{"compound": "step MoO₂Br₂* + H* → MoO₂Br* + HBr* on Mo₃Si(110) with Si termination", "method": "optB88-vdW//rev-vdW-DF2", "remark": "this method puts whole depositions too far uphill", "surface reaction energy ΔE, each adsorbate in its own cell [eV]": 1.00}
{"compound": "cyclo[C(CC)CHCHCCHCH]_ad + O_ad → cyclo[C(CC)CCHCCHCH]_ad + OH_ad on the (10-11) surface of Ru", "method": "r2SCAN+rVV10//rev-vdW-DF2", "remark": "not checked against measurements", "surface reaction energy ΔE, each adsorbate in its own cell [eV]": 0.67}
{"compound": "the reaction MoCp(CO)2(NO)* → Mo(cyclo[CCHCHCHCH])(CO)2(NO)* + H* on Mo(110)", "method": "optB88-vdW//rev-vdW-DF2", "remark": "this method puts whole depositions too far uphill; a ligand is bound by another atom than usual", "surface reaction energy ΔE, each adsorbate in its own cell [eV]": -0.10}
{"compound": "a-Al₂O₃ (7.2 OH/nm²)", "system": "reaction O-H* + Hf(NMe2)4 → O-Hf(NMe2)3* + HNMe2 (Hf(NMe2)4 = tetrakis(dimethylamido)hafnium) at a full inhibitor layer of acetic acid (bound by AcOH + OH* → C2H3O2* + H2O; 5.4 per nm²), 1.11 nm² cell", "method": "optB88-vdW//r2SCAN+rVV10", "remark": "not checked against measurements; a surface atom is drawn up, over an unknown barrier; one patch of a glass that a learned potential made; the reference layer relaxed to a lower form; the slab has a lower form", "energy of the adsorbed products relative to the separated reactants [eV]": 0.30, "reaction energy to the fully separated products, referenced to the separated reactants [eV]": 0.56}
{"compound": "the reaction SiH4* → SiH3* + H* on Si-terminated C54-TiSi2(111) precovered with 4.4 CH3CH(CH3)O per nm²", "system": "1.36 nm² cell", "method": "r2SCAN+rVV10//rev-vdW-DF2", "remark": "not checked against measurements; the surface itself rearranges; the layer rearranges into a lower form than its reference; an adsorbed state may be short-lived; it may split as it lands; the layer has a lower arrangement that the search missed; the search may have missed a lower arrangement of the layer", "surface reaction energy ΔE, each adsorbate in its own cell [eV]": -0.04}
{"compound": "reaction Hacac* → acac* + H* on Al/Co-terminated CoAl(110)", "system": "Hacac: acetylacetone (enol), acac: acetylacetonate", "method": "optB88-vdW//rev-vdW-DF2", "remark": "not checked against measurements", "surface reaction energy ΔE, each adsorbate in its own cell [eV]": -0.99}
{"compound": "amorphous SiO2 with 4.1 OH per nm²", "system": "reaction O-H* + RuO4 → O-RuO3(OH)* at a full inhibitor layer of trimethoxy(phenyl)silane (bound by SiPh(OMe)3 + H* → SiC8H11O2* + CH4O; 2.1 per nm²), less one molecule per cell,, 1.45 nm² cell", "method": "optB88-vdW//r2SCAN+rVV10", "remark": "not checked against measurements; one patch of a glass that a learned potential made; the reference layer relaxed to a lower form; the slab has a lower form", "energy of the adsorbed products relative to the separated reactants [eV]": 0.76}
{"compound": "bare Cu(111)", "system": "reaction SiH2I2 → SiH2I* + I* at a full inhibitor layer of butanethiol (bound by BuSH → C4H9S* + ½ H2; 6.1 per nm²), less one molecule per cell,, 1.48 nm² cell", "method": "optB88-vdW//r2SCAN+rVV10", "remark": "not checked against measurements", "energy of the adsorbed products relative to the separated reactants [eV]": -0.30}
{"compound": "CH₂NC* dissociation to CH₂* + CN* on β-Mo₂N(001) (Mo/N termination)", "method": "RPBE//rev-vdW-DF2", "remark": "not checked against measurements; the program warned about an electronic state", "surface reaction energy ΔE, each adsorbate in its own cell [eV]": -0.26}
{"compound": "bare W(110) slab", "system": "reaction HfCp2Me2 → C12H15Hf* + H* (by C-H scission; HfCp2Me2 = bis(cyclopentadienyl)dimethylhafnium), 1.13 nm² cell", "method": "r2SCAN+rVV10", "remark": "not checked against measurements; other bonds change too", "reaction energy to the adsorbed products relative to the separated reactants (annealed surface) [eV]": -4.89}
{"compound": "Ge(001)-(2×1)-H surface with the in-plane lattice strained −1.5% from its unstrained value", "system": "reaction H* + H* → H2(g) (recombinative desorption) with one atom from each of two neighbouring top atoms that aren't dimerised (GeH-H and GeH-H), 2.48 nm² cell", "method": "HSE06-D3(BJ)//r2SCAN+rVV10 with a ωB97M-V cluster correction", "remark": "not checked against measurements", "energy of reaction to the separated products [eV]": 0.04, "energy change of reaction up to the adsorbed products [eV]": 0.03, "E_des of the gaseous product [eV]": 0.01}
{"compound": "the reaction cyclo[C(O)CCHCHCHCCH2CH2]* → CCHCHCHCCH2CH2CO* on Rh(211)", "method": "optB88-vdW//rev-vdW-DF2", "remark": "not checked against measurements", "surface reaction energy ΔE, each adsorbate in its own cell [eV]": -0.33}